Computed values

When Dy2PtAu3In2 (P-4m2) is calculated with PBE (remark: 4f moments left out), the net moment is 0.0 μB per atom.